DFT results

compound, space group, case, theory, remark, result
Ge1 Se1 Sn1 Te1, -, two-dimensional (2D) nanosheet, MACE-MPA-0 (machine-learned potential), -, mixing energy relative to isostructural SnGeSe₂ and SnGeTe₂ sheets 2.250 meV per atom
ordered Hf₀.₅Zr₀.₅, P6̄m2, -, DFT (LDA), -, D(E) averaged from about 0.2 eV below to about 0.2 eV above E_F 0.941 states/eV per atom; ⟨v_F⟩ 3.012 10⁵ m/s
In2Al3P4As, Imm2, -, DFT-PBEsol, -, theoretical widest band gap in the vicinity of the Fermi level 1.352 eV; theoretical HOMO-LUMO gap 1.352 eV
MoReS4, C2/m, -, PBE+D3(BJ), -, unit-cell parameter a 24.68 Å; length of lattice vector b 3.113 Å; unit-cell edge length c 5.447 Å; mass per unit volume 6.673 g/cc; average nearest-neighbor distance 2.386 Å; β angle of the conventional unit cell 102.6 deg
Mo2 Re1 S5 Se1, Cm, "two-dimensional (2D) nanosheet, 1-layer slab", MACE-MPA-0 (machine-learned potential), doubtful: it includes the strain energy of another functional's geometry, E_form -0.7 eV atom⁻¹
ordered Zr₀.₂Ti₀.₈N, R3̄m, "B_N (site 1 of 3), 1 out of 20", DFT-PBEsol, -, D(E) averaged from about 0.4 eV below to about 0.4 eV above E_F 0.373 states/eV per atom
Ge1 O8 Si1 Zr2, I4̄, "neutral V_Zr (site 1 of 2), 24-atom cell, μ_i = μ_i(pure element)", DFT-r2SCAN, doubtful: it includes the strain energy of another functional's geometry, E_form 18.2 eV
BiSb3Sn4O14, R-3m, -, DFT-PBE, -, mass per unit volume 6.958 g/cc; average nearest-neighbor distance 2.147 Å; unit-cell parameter a 7.545 Å; unit-cell edge length c 18.49 Å; average bond length from Bi to its 8 closest atoms 2.538 Å; average bond length from Sb to its 8 closest atoms 2.513 Å